First-principles data

- B5La2 (space group #15): r2SCAN Drude plasma energy ħΩ_p 1.93 eV, RMS Fermi velocity 2.80 ×10⁵ m/s, ρ_0 × λ 41.3 ×10⁻¹⁶ Ω m², lowest free-carrier plasma energy 1.68 eV, ω_p,max 2.29 eV, ρλ along the most favorable axis 31.4 ×10⁻¹⁶ Ω m²